Computed values

Crystal  Space group  System  measured  Theory  Remark  Result
TaVO5  I4mm, No. 107  -  -  LDA  doubtful: the gap is so narrow that the bands may be crossed or inverted  calculated energy gap 0.06 eV
SnSi4C5  R3m, No. 160  +4.5% biaxial strain in the (0001) plane  -  MACE-MPA-0+D3(BJ) (machine-learned potential)  -  strain energy per atom 60.60 meV atom⁻¹; avg. in-plane stress (+ = tension) 17.25 GPa
Ni3Cr  I4/mmm, No. 139  -  -  revPBE  not the ground state  magnetization M 0.34 μ_B/atom
Ga4PAs3  P3m1, No. 156  at 1.5 GPa  -  GFN1-xTB (tight binding)  -  mean atomic volume 23.0 Å³ per atom
Pt2S3Se  P3m1  -  -  HSE06@PBE  -  calculated energy gap 0.75 eV
NiAuSn8  C222  +1% biaxial strain in the (001) plane  -  r²SCAN  -  density of states within about 0.2 eV of the Fermi energy 0.387 states/eV per atom; avg. in-plane stress (+ = tension) 1.242 GPa
CaSrTi2O6  P4/mmm, No. 123  -  -  PBE  -  a-axis length 3.914 Å; cell length c 7.824 Å; ρ 4.425 g/cm3; mean nearest-neighbour distance 2.110 Å
TaMo3  Cmmm, No. 65  -  -  SevenNet-l3i5 (machine-learned potential)  -  mean atomic volume 16.4 Å³ per atom
Li5CdAg6Sn4  Fmm2, No. 42  -2% uniaxial strain along [001]  -  PW91  -  density of states within about 0.4 eV of the Fermi energy 0.272 states/eV per atom
LiVO2  R-3m, No. 166  -3% uniaxial strain along [0001]  -  revPBE  -  density of states within about 0.2 eV of the Fermi energy 0.519 states/eV per atom; mean Fermi velocity ⟨vF⟩ 2.823 10⁵ m/s
Li4MoRu3P4  Amm2, No. 38  -  -  PBE  -  density of states within about 0.4 eV of the Fermi energy 0.481 states/eV per atom
Cs3AuTe  P63/mmc  -  -  r²SCAN  -  directionally averaged hole effective mass (harmonic mean) 2.921 m_0
B1 AgBr  -  -  band gap = 2.7 eV (rock-salt)  PBE  -  calculated energy gap 0.67 eV
CdGa2O4  I-4, No. 82  -  -  AM05  -  polycrystalline shear modulus in the Voigt-Reuss-Hill approximation 24.57 GPa; E_Hill 65.87 GPa; elastic tensor component C11 108.9 GPa; elastic tensor component C12 74.58 GPa; elastic tensor component C13 61.65 GPa
Re4Te7S  Cm, No. 8  -  -  r2SCAN+rVV10  -  density of states within about 0.4 eV of the Fermi energy 0.309 states/eV per atom
Cd6S3SeTe2  P3m1, No. 156  -0.75% uniaxial strain along [11-20]  -  PBEsol  -  a-axis length 4.314 Å; cell length c 21.18 Å; ρ 5.408 g/cm3; mean nearest-neighbour distance 2.606 Å; minimum distance from Se to its nearest neighbors 2.620 Å; longest Se–X distance (X = first-shell neighbor) 2.639 Å
Li5FeF8  Cmmm, No. 65  -  -  PBE+U  -  ΔHf -3.02 eV per atom
Pt4AgAuIn2  P4/mmm, No. 123  -  -  PBE  -  mean atomic volume 17.2 Å³ per atom
CoCu7In4  P-3m1, No. 164  -  -  AM05  -  ΔHf 0.06 eV per atom
MgGa2As2  R-3m  -  -  PBE  -  density of states within about 0.2 eV of the Fermi energy 0.095 states/eV per atom; polycrystalline shear modulus in the Voigt-Reuss-Hill approximation 31.92 GPa; E_Hill 80.47 GPa; elastic tensor component C11 106.5 GPa; elastic tensor component C12 32.57 GPa; elastic tensor component C13 29.65 GPa
Zn3SeTe2  P3m1, No. 156  +2% biaxial strain in the (0001) plane  -  LDA  -  electron effective mass m* 0.07 m_0
low kalsilite (KAlSiO4)  -  -1% biaxial strain in the (11-20) plane  -  optB88-vdW  -  directionally averaged hole effective mass (harmonic mean) 1.982 m_0
BiSb5Se9  -  two-dimensional crystal  -  WC  -  electron effective mass m* 0.11 m_0
GaP  -  two-dimensional crystal, on the lattice of InP  -  HSEsol  doubtful: this k-mesh is coarse for a metal  electron work function 5.92 eV